{"compound": "glassy InGaZnO4", "system": "O atom (bonded to 2 In and 2 Zn; 3.19 Å from the defect) at an O vacancy (charge +2; the missing O was bonded to 2 Ga and 1 Zn; nearest metals Ga at 2.3 Å, Zn at 2.6 Å, Ga at 3.0 Å, Ga at 3.4 Å and Zn at 3.4 Å)", "method": "r²SCAN", "remark": "not checked against measurements; a learned potential made the glass; without the cell's charged background, about 0.2 eV higher per unit of positive charge; with the core hole its sign may differ", "initial-state O 1s core-level shift (CLS) from the mean O binding energy in the defect-free film [eV]": -0.51, "initial-state O 1s core-level binding energy shift relative to the same atom in the defect-free structure [eV]": 0.00}
{"compound": "S_Mo at the (114)[1-10] symmetric tilt grain boundary in C11b MoSi2", "system": "A = 0.81 nm² per solute", "method": "RPBE", "remark": "not checked against measurements; the solute relaxes over 1 Å off that site", "minimum segregation energy over all sites, relative to a substitutional site in bulk MoSi2 (negative if bound) [eV]": -2.06}
{"compound": "monoclinic hafnium(IV) oxide", "system": "beryllium dopant on a hafnium site, N↑ − N↓ equivalent to 0 μB at q = 0 and 1 μB at q = -1, higher-lying local minimum at q = -1", "method": "HISS", "remark": "it has rearranged away from the named sites; the same atoms are lower as another defect; a lower electronic state was found; one charge is never the lowest (negative U); such values missed their lab check", "relaxation energy in charge state 0, from the equilibrium geometry of charge state -1 [eV]": 3.83, "relaxation energy in charge state -1, from the equilibrium geometry of charge state 0 [eV]": 4.42}
{"compound": "amorphous SiO2 with 4.1 Si-CH3 per nm²", "system": "C atom (in a molecule with no bond to the surface; bonded to 4 C) of intact adsorbed dicobalt hexacarbonyl tert-butylacetylene, coverage 0.69 per nm²", "method": "PBEsol ΔSCF on r2SCAN+rVV10 geometries", "remark": "its lab check passed, but had no case like this; one small patch, and a learned potential made the glass", "C 1s BE (vs. E_vac of the adsorbate-free surface, one-point calibration to experiment) [eV]": 290.31}
{"compound": "Ru(0001), with a quarter layer of O in hcp hollows (2×2)", "system": "N atom (bonded to 2 H and C, and to Ru of the surface; donating an H bond to O) of intact adsorbed BuNH2, coverage 0.99 per nm²", "method": "r2SCAN+rVV10", "d_N-H [Å]": 1.02, "d_N-C [Å]": 1.49, "d(N–Ru_surf) [Å]": 2.22, "donated H-bond length (H···O) [Å]": 2.26, "height above the topmost non-hydrogen atom of the adsorbate-free surface [Å]": 1.0}
{"compound": "single gas-phase pair of neutral Mn and Hf atoms", "system": "lowest-energy state found, with respect to the isolated atoms", "method": "scalar-relativistic ωB97M-V", "remark": "not checked against measurements", "V(r = 0.3 Å) [eV]": 9916.5, "V(r = 0.35 Å) [eV]": 6586.3, "V(r = 0.4 Å) [eV]": 4457.9, "V(r = 0.45 Å) [eV]": 3088.8, "V(r = 0.5 Å) [eV]": 2198.4, "V(r = 0.6 Å) [eV]": 1181.7}
{"compound": "gaseous GeFCl3", "system": "name: trichlorofluorogermane", "method": "ωB97M-V//ωB97X-D3(BJ)", "energy change of the cation on relaxation from the neutral geometry [eV]": -0.65, "energy of the relaxed anion relative to the anion at the neutral geometry [eV]": -1.42}
{"compound": "COH adsorbed on Cu(111)", "method": "rev-vdW-DF2", "Bader net charge Q_ads [e]": -0.34, "work-function difference between the surface with and without the adsorbate, one adsorbate per 0.9 nm² [eV]": -0.44, "harmonic ν_max of the adsorbate [1/cm]": 3527}
{"compound": "Cu2O(100) model of the Cu native oxide, with 5.6 bridging OH sites per nm²", "system": "reaction OH* + AcOH → OAc* + H2O (AcOH = acetic acid), supercell area 1.43 nm², p_gas = 10 Pa", "method": "transition-state theory on HSE06-D3(BJ)//r2SCAN+rVV10", "remark": "r2SCAN+rVV10 missed its lab check on sticking probabilities", "Arrhenius activation energy of the reaction from the adsorbed state at 250 °C [eV]": 0.45, "log k (base 10, k in s⁻¹) for the surface reaction from the adsorbed state at 250 °C": 8.2, "log10 of the back-reaction rate constant in s⁻¹ at 250 °C": 12.2, "log10 of the probability of reaction per gas-surface collision at 250 °C": -1.5}
{"compound": "gaseous CH3Cl", "system": "name: chloromethane", "method": "CCSD(T)//ωB97X-D3(BJ)", "vertical ionization potential [eV]": 11.35, "adiabatic ionization energy [eV]": 11.21}
{"compound": "beta-trisilicon tetranitride", "system": "sulfur dopant on a nitrogen site, N site in a shell of 3 Si, mean radius 1.73 Å, charge states 0 and -1 with net moments of 1 μB and 0 μB respectively", "method": "HISS + one-dimensional multiphonon theory with HSE06 coupling", "remark": "one charge is never the lowest (negative U); such values missed their lab check badly, and real capture can be far faster", "electron capture cross-section σ_n at 300 K via direct multiphonon emission, defect charge q = 0 before capture [cm²]": 1.8e-16}
{"compound": "surface reaction CF4_ads → CF3_ads + F_ads on single-crystal Mo(110)", "method": "harmonic transition-state theory on optB88-vdW//rev-vdW-DF2", "remark": "the same calculation in rev-vdW-DF2 missed its lab check on barriers", "log10(k_f/s⁻¹) at 200 °C": 2.6, "log10(k_f/s⁻¹) at 300 °C": 4.4, "log10(k_f/s⁻¹) at 400 °C": 5.7, "log10 of the backward rate constant in site⁻¹ s⁻¹ at 300 °C and unit coverages": -12.1, "common logarithm of the reaction probability per molecule striking the surface from the gas at 300 °C": -8.7}
{"compound": "gas-phase reaction GaCl2(NHMe) → GaHCl2 + HN=CH2", "method": "transition-state theory on CCSD(T)//PBE0-D3(BJ)", "remark": "not checked against measurements", "base-10 logarithm of the high-pressure limiting rate constant (in s⁻¹) at 200 °C": -8.1, "base-10 logarithm of the high-pressure limiting rate constant (in s⁻¹) at 300 °C": -4.4, "base-10 logarithm of the high-pressure limiting rate constant (in s⁻¹) at 400 °C": -1.8}
{"compound": "N vacancy near the interface of SiO2 on Si3N4", "system": "5.0 Å from interface 2 in a-Si3N4, coordinated by 3 Si", "method": "r²SCAN", "remark": "one site in one model; a metastable level in HSE06; the glass itself may hold the carrier; the same calculation in HSE06 missed its lab check", "Fermi level above the amorphous Si3N4 VBM at which charge states 0 and -1 have equal formation energy [eV]": 0.31}
{"compound": "elementary step Al(CH3)2ClF* → Al(CH3)ClF* + CH3* on IrAl(110) with mixed Al/Ir termination", "method": "r2SCAN+rVV10//rev-vdW-DF2", "remark": "the same calculation in rev-vdW-DF2 missed its lab check; the saddle has no imaginary mode on a rigid slab; the barrier may be too low, as DFT didn't follow the whole path; the top lies below the separated reactants or products", "forward barrier E_a,fwd, referenced to the adsorbed reactant [eV]": -0.04}
{"compound": "transition state in the aqueous cleavage of the Hf-O bond of HfF3-OSi(OH)3 (a cluster model of a silicate of Hf) by acid hydrolysis with H3O⁺", "system": "3 further explicit waters, etchant at 1 mol/L, hydrolysis; at this point: Hf-O breaks", "method": "B3LYP-D4/C-PCM", "r(Hf–O_leaving) [Å]": 2.864, "magnitude of the imaginary wavenumber [1/cm]": 117}
{"compound": "bixbyite diindium trioxide", "space_group": "Ia-3", "system": "platinum interstitial defect, under the most favourable growth conditions for the dopant, Δμ_Pt = 0 eV relative to the elemental phase", "method": "r2SCAN with HSE06 band edges", "remark": "a lower state may be missing; not checked against measurements", "E_f(q = +2, E_F = E_VBM) [eV]": 0.15}
{"compound": "stepped Cl-covered Si(001)-(2×1) with SB steps of the rebonded type", "system": "reaction GeH4(g) + Cl* → GeH3* + HCl(g) (exchange with a surface group; the two bonds swap partners) at a surface Si atom that is rebonded to a step, surface cell area 4.73 nm²", "method": "ωB97M-V//r2SCAN+rVV10 with a CCSD(T) cluster correction", "remark": "not checked against measurements", "energy of adsorption before reaction, with negative values for bound states [eV]": -0.31, "energy of the separated products relative to the separated reactants [eV]": 0.38, "energy of reaction from isolated reactants to adsorbed products, before any product desorbs [eV]": 0.32, "energy of desorption of the gaseous product [eV]": 0.06}
{"compound": "gas-phase dissociative ionization e⁻ + ZrMe4 → ZrMe3 + CH3⁺ + 2 e⁻", "method": "ωB97M-V//ωB97X-D3(BJ)", "remark": "not checked against measurements", "0 K thermochemical threshold energy [eV]": 12.97}
{"compound": "OH-terminated amorphous Al2O3 (7.2 OH nm⁻²)", "system": "C atom (bonded to 2 O and C) of intact adsorbed tBuCOOH, adsorption density 0.90 nm⁻²", "method": "HSE06 ΔSCF on r2SCAN+rVV10 geometries", "remark": "one small patch, and a learned potential made the glass; the surface is metastable, as it has a lower form; less sure, as electrons probably drifted into a level that the hole pulls down", "C 1s BE (vs. E_vac of the adsorbate-free surface, one-point calibration to experiment) [eV]": 295.06}
{"compound": "exchange reaction AlF3(g) + AlH3(g) → AlHF2(g) + AlH2F(g)", "method": "collision theory for hard spheres 5 Å across", "remark": "not checked against measurements; no saddle was found, and the real rate may be far lower; the pair may be trapped as a complex", "log10 of an upper limit on the rate constant (cm³ molecule⁻¹ s⁻¹) at 100 °C in the high-pressure limit": -9.3, "log10 of an upper limit on the rate constant (cm³ molecule⁻¹ s⁻¹) at 200 °C in the high-pressure limit": -9.3, "log10 of an upper limit on the rate constant (cm³ molecule⁻¹ s⁻¹) at 300 °C in the high-pressure limit": -9.2, "log10 of an upper limit on the rate constant (cm³ molecule⁻¹ s⁻¹) at 400 °C in the high-pressure limit": -9.2}
{"compound": "gas-phase oxidative addition Ir(MeCp) + CH3OH → IrH(CH3O)(MeCp)", "method": "transition-state theory with Eckart tunneling on CCSD(T)//ωB97X-D3(BJ)", "remark": "the same calculation in ωB97M-V missed its lab check on rates; needs a change of spin, so may be far slower; overstated, as the saddle lies below the reactants; may be far slower at low pressure; strong spin-orbit coupling is left out; its basis overbinds saddles with such heavy atoms, so the barrier is probably too low", "log10(k_∞/cm³ molecule⁻¹ s⁻¹) at 100 °C on the singlet surface": -9.4, "log10(k_∞/cm³ molecule⁻¹ s⁻¹) at 200 °C on the singlet surface": -9.3, "log10(k_∞/cm³ molecule⁻¹ s⁻¹) at 300 °C on the singlet surface": -9.3, "log10(k_∞/cm³ molecule⁻¹ s⁻¹) at 400 °C on the singlet surface": -9.4}
{"compound": "gaseous SnBr4", "system": "name: tin tetrabromide", "method": "r2SCAN-D4//ωB97X-D3(BJ)", "remark": "not checked against measurements", "vertical ionization potential [eV]": 10.16, "adiabatic ionization energy [eV]": 10.07, "E(neutral) − E(anion) with both at the neutral equilibrium geometry [eV]": 1.69, "adiabatic electron affinity [eV]": 2.73, "VDE (anion) [eV]": 3.46}
{"compound": "V_O containing one H in amorphous In_5Ga_1Zn_6O_x", "system": "charge state 0, H bonded to In (1.78 Å), closest O 2.45 Å away from H", "method": "r²SCAN", "remark": "a learned potential made the glass", "Bader charge on H [e]": -0.39}
{"compound": "cubic titanium(III) nitride (TiN)", "space_group": "Fm-3m", "system": "(5 -1 1) face, unreconstructed, vicinal to (100), most stable step-edge termination (PBEsol, mid-range chemical potentials), lowest-coordinated atom 3-fold N, excess of 0.5 N atoms per period relative to bulk plus terraces", "method": "RPBE on rescaled PBEsol geometries", "remark": "not checked against measurements", "surface formation energy (chemical potentials midway between the pure elements' limits) [J/m²]": 1.61}
{"compound": "gaseous HfCp2Cl2⁻", "system": "doublet, anion of: dichlorobis(cyclopentadienyl)hafnium", "method": "ωB97X-D3(BJ)", "zero-point vibrational energy [eV]": 4.647}
{"compound": "bare Co(0001) surface", "system": "inhibitor layer of aniline (bound by aniline → C6H6N* + ½ H2), 1.47 nm² surface unit cell", "method": "RPBE//r2SCAN+rVV10", "remark": "r2SCAN+rVV10 missed its lab check on layers' densities and losses", "saturation packing density, limited by available sites or by a loss of over 1.2 eV in energy gain relative to the first molecule [molecules per nm²]": 2.7}
{"compound": "Nb at the Mo(110)/TiN(111) coincidence interface with Ti-terminated TiN", "system": "0.98 nm² of interface per solute atom, surface cell ratio 14:13, relative rotation 0.8°, residual TiN strain 0.2% / -2.7%", "method": "r²SCAN", "remark": "this method missed its lab check; an idealized interface, with no sites tried inside the TiN", "solute-induced change in the work of separation per solute atom in the Rice-Wang model, solute on the TiN side after fracture (negative = embrittling) [eV]": 1.62, "shift in the work of separation per unit interface area due to segregation, for cleavage leaving the solute on TiN [J/m²]": 0.26}
{"compound": "Y-doped wurtzite GaN with Y on 8.33% of cation sites", "system": "ε = -2% (biaxial), (0001) film, Ga44Y4N48 SQS supercell, collective wurtzite-to-wurtzite inversion via the layered-hexagonal geometry", "method": "HSE06 on r2SCAN+rVV10 geometries", "calculated band gap (at the transition state) [eV]": 3.04}
{"compound": "perovskite SrTiO3 with 1 In for Ti and 1 interstitial H in 4 formula units", "system": "lowest arrangement found, stress-free, space group P1, pseudocubic axes a ≤ b ≤ c", "method": "PBEsol on r2SCAN+rVV10 geometries", "remark": "this method missed its lab check", "ε_∞ along a": 5.43, "optical dielectric constant along the b axis": 5.08, "ε_∞ along c": 5.07}
{"compound": "dissociative electron attachment to gas-phase AlH yielding H⁻ and Al", "method": "B2GP-PLYP-D3(BJ)//ωB97X-D3(BJ)", "remark": "not checked against measurements", "0 K thermochemical threshold energy [eV]": 2.45}
{"compound": "surface reaction Hf(NH2)Br(ads) → Hf(HBr)(NH)(ads) on HfN(100) with Hf/N termination", "method": "harmonic transition-state theory on r2SCAN+rVV10//rev-vdW-DF2", "remark": "the same calculation in rev-vdW-DF2 missed its lab check on barriers; the program warned about an electronic state; probably too high; only an estimate, as no saddle converged", "log10(k_f/s⁻¹) at 200 °C": -17.5, "log10(k_f/s⁻¹) at 300 °C": -11.8, "log10(k_f/s⁻¹) at 400 °C": -7.9}